formula; symmetry; case; method; result
K4MnBr6; R-3c; 300 K; r²SCAN+U+rVV10; "κ_ph 0.51 W/(m·K); isotopically pure lattice thermal conductivity 0.51 W/(m·K); lattice thermal conductivity κ_L for 100 nm grains 0.47 W/(m·K); phonon thermal diffusivity D_ph 0.40 mm²/s; isochoric volumetric heat capacity 1.28 MJ/(m³ K); heat-capacity-weighted relative anharmonic linewidth (% of phonon frequency) 6.8"
Ba2Sn; Pnma; 600 K; DFT (r2SCAN); "κ_lat (a axis) 0.43 W/(m·K); lattice contribution to the b-axis thermal conductivity 0.44 W/(m·K); κ_lat (c axis) 0.47 W/(m·K)"
alpha-MnO(OH); -; 300 K; r²SCAN+U; "κ_ph 23 W/(m·K); isotopically pure lattice thermal conductivity 23 W/(m·K); lattice thermal conductivity κ_L for 100 nm grains 14 W/(m·K); phonon thermal diffusivity D_ph 8.1 mm²/s; isochoric volumetric heat capacity 2.81 MJ/(m³ K); heat-capacity-weighted relative anharmonic linewidth (% of phonon frequency) 1.4"
HoCrO3; Pnma; 300 K; r²SCAN+U; "κ_ph 9.3 W/(m·K); isotopically pure lattice thermal conductivity 9.3 W/(m·K); lattice thermal conductivity κ_L for 100 nm grains 5.0 W/(m·K); phonon thermal diffusivity D_ph 3.2 mm²/s; isochoric volumetric heat capacity 2.91 MJ/(m³ K); heat-capacity-weighted relative anharmonic linewidth (% of phonon frequency) 1.4"
LaSeF; P6_3/mmc; 300 K; DFT (r2SCAN); "κ_lat (a axis) 5.3 W/(m·K); lattice contribution to the b-axis thermal conductivity 5.3 W/(m·K); κ_lat (c axis) 4.9 W/(m·K)"
NaSm3GeS7; P6_3; 600 K; DFT (r2SCAN); "κ_lat (a axis) 1.1 W/(m·K); lattice contribution to the b-axis thermal conductivity 1.1 W/(m·K); κ_lat (c axis) 1.4 W/(m·K)"
Mg2PdF8; C2/m; at 600 K; DFT (r2SCAN); "κ_lat (a axis) 2.6 W/(m·K); lattice contribution to the b-axis thermal conductivity 3.5 W/(m·K); κ_lat (c axis) 2.9 W/(m·K)"
BaCrAsO6; P312; 300 K; r²SCAN+U; "κ_lat (a axis) 5.8 W/(m·K); lattice contribution to the b-axis thermal conductivity 5.8 W/(m·K); κ_lat (c axis) 3.0 W/(m·K)"